Within r²SCAN, tetragonal Sn₂La₄Ca₂CN in I4/mmm is found to have an atomic volume of 26.6 Å^3/atom.